Computed values

We ran DFT-PBEsol on YPt2Sn in P63/mmc ([1-100] axis strained uniaxially by +3%) and found that its density of states N(E) averaged over approximately EF ± 0.2 eV is 0.458 states/eV per atom, its elastic strain energy is 7.790 meV per atom and its uniaxial stress σ (positive in tension) is 4.082 GPa.

We ran DFT-r2SCAN on Ir2Co3PtAl2 in Pmmm ((001) in-plane biaxial strain of +0.5%) and found that its mean atomic volume is 13.2 Å^3/atom.